hexagonal GaN, F in an interstitial position ($\mathrm{F_{i}}$), charge state -1, C_3v symmetry by RPBE at r2SCAN's lattice (remark: further local modes may be missing) => mean distance from F to 3 Ga neighbours (for the defect's F) 2.005 Å